Simulation summary

r²SCAN run on Ag8Zn4Sc3MoF28 in Pm finished: ΔH_f = -2.53 eV per atom
r²SCAN run on ZnAu2F8 in P21/c finished: ΔH_f = -1.58 eV per atom
r2SCAN+rVV10 run on V3CAs in Cmcm finished: ΔH_f = -0.62 eV per atom
HSEsol run on CuZn7Sn8As16 in I-4 finished: ΔH_f = -0.21 eV per atom